rutile phase of TiO2, (111) thin film commensurately strained to RhO2, film space group C2/m by r2SCAN+rVV10 (remark: not checked against measurements; its symmetry isn't settled) => O-projected weight of the valence band edge 0.99, titanium character of the conduction-band-edge states 0.96
rutile TiO2 with 4 F for O and 1 Ti vacancy in 16 formula units, lowest arrangement found, stress-free, space group P1 by r2SCAN+rVV10 (remark: not checked against measurements) => O-projected weight of the valence band edge 0.95, titanium character of the conduction-band-edge states 0.95, oxygen character of the conduction-band-edge states 0.05
rutile phase of TiO2, (101) film at 25% of the full misfit strain on SnO2, space group P1 by r2SCAN+rVV10 (remark: not checked against measurements; its symmetry isn't settled) => O-projected weight of the valence band edge 0.96, titanium character of the conduction-band-edge states 0.96
rutile TiO2 with 4 Ti replaced by Ga and 4 by Ta in a supercell of 8 formula units, lowest-energy configuration found, relaxed to zero stress, space group P-421m by r2SCAN+rVV10 (remark: not checked against measurements) => O-projected weight of the valence band edge 0.99, tantalum character of the conduction-band-edge states 0.71, gallium character of the conduction-band-edge states 0.23, oxygen character of the conduction-band-edge states 0.06
rutile phase of TiO2, (100)-oriented film under +1% biaxial strain, space group C2/m by r2SCAN+rVV10 (remark: not checked against measurements; its symmetry isn't settled) => O-projected weight of the valence band edge 0.97, titanium character of the conduction-band-edge states 0.96
rutile TiO2 with 1 Ti replaced by La and 1 by Ta in a supercell of 8 formula units, stress-free P1 structure, lowest-energy arrangement identified by r2SCAN+rVV10 (remark: not checked against measurements; the rutile cell is partly reconstructed) => O-projected weight of the valence band edge 0.98, titanium character of the conduction-band-edge states 0.92
perovskite RbTaO3, stress-free, space group Amm2 by r2SCAN+rVV10 (remark: not checked against measurements; one mode may be slightly unstable) => O-projected weight of the valence band edge 0.99, tantalum character of the conduction-band-edge states 0.92, oxygen character of the conduction-band-edge states 0.05
TiO2:Al (rutile, 2 Al_Ti + 1 V_O in 8 f.u.), lowest arrangement found, (110) film strained 50% of the way to the lattice of SnO2, space group P1 by r2SCAN+rVV10 (remark: not checked against measurements) => O-projected weight of the valence band edge 0.98, titanium character of the conduction-band-edge states 0.92, oxygen character of the conduction-band-edge states 0.08
TiO2:B (rutile, 2 B_Ti + 1 V_O in 12 f.u.), stress-free P1 structure, lowest-energy arrangement identified by r2SCAN+rVV10 (remark: not checked against measurements; the rutile cell is partly reconstructed; the rutile cell can't hold a distortion that may lower it) => O-projected weight of the valence band edge 0.98, titanium character of the conduction-band-edge states 0.94, oxygen character of the conduction-band-edge states 0.06
rutile TiO2 with 2 Al for Ti and 1 O vacancy in 24 formula units, lowest arrangement found, stress-free, space group Amm2 by r2SCAN+rVV10 (remark: not checked against measurements) => O-projected weight of the valence band edge 0.98, titanium character of the conduction-band-edge states 0.96
perovskite SrTiO3:La,Al (1 La_Sr + 1 Al_Ti per 4 f.u.), lowest-energy configuration found, (001) film coherently strained to SrVO3, space group P2 by r2SCAN+rVV10 (remark: not checked against measurements; for one orientation of the dopants) => O-projected weight of the valence band edge 0.97, titanium character of the conduction-band-edge states 0.96
rutile TiO2 with 1 Nd for Ti and 1 interstitial H in 8 formula units, lowest arrangement found, stress-free, space group P1 by r2SCAN+rVV10 (remark: not checked against measurements; the rutile cell is partly reconstructed; 4f levels left out) => O-projected weight of the valence band edge 0.98, titanium character of the conduction-band-edge states 0.94, oxygen character of the conduction-band-edge states 0.05